Computed values

| compound | symmetry | system | functional | remark | maximum zone-center phonon frequency (no LO-TO splitting) [cm⁻¹] | lab value |
|---|---|---|---|---|---|---|
| MgZn4S4Te | Imm2 | - | PET-OMat-S (machine-learned potential) | without LO-TO splitting | 357 | - |
| AgAu₄Sn | F4̄3m, cubic | - | r²SCAN | without LO-TO splitting | 216 | - |
| Cu₅GaAl₄ | P4/mmm, tetragonal | - | PET-OMat-S (machine-learned potential) | without LO-TO splitting | 354 | - |
| Cu₉Zn₂Ge | P4/mmm, tetragonal | - | HSE06 | without LO-TO splitting | 221 | - |
| FeMnPtAu₅ | Pmm2, orthorhombic | - | PET-OMat-S (machine-learned potential) | without LO-TO splitting | 178 | - |
| beryllium monoxide | F4̄3m, cubic | - | PBEsol | without LO-TO splitting | 719 | BeO (bromellite, P63mc): highest zone-centre phonon 1097 cm⁻¹ (Raman) |
| C20H18N4 | P-1 | - | PET-MAD-S 1.6+D3(BJ) (machine-learned potential) | without LO-TO splitting | 3208 | - |
| Hg₅Se₄Te | R3m, rhombohedral | - | Stillinger-Weber (force field) | without LO-TO splitting | 213 | - |
| FeAu₉Cu₂ | P4/mmm, tetragonal | - | PET-OMat-S (machine-learned potential) | without LO-TO splitting | 153 | - |
| BiGaTeO₆ | P312, trigonal | - | PET-OMAD-S+D3(BJ) (machine-learned potential) | without LO-TO splitting | 682 | - |
| tetragonal CHN | I4mm, tetragonal | external pressure of 1 GPa | LDA | without LO-TO splitting | 2841 | - |
| La₅Ge₄ | C2/m, monoclinic | - | PBEsol | without LO-TO splitting | 184 | - |
| KFeF6 | R-3 | - | PET-OMat-S (machine-learned potential) | without LO-TO splitting | 609 | - |
| Cd2Zn3Ga3 | R32 | - | PET-OMAD-S (machine-learned potential) | without LO-TO splitting | 202 | - |
| In₃PAsSb | Pm, monoclinic | - | PBEsol | without LO-TO splitting | 304 | - |
| LaCoIn₆ | P4/mmm, tetragonal | - | HSE06 | without LO-TO splitting | 197 | - |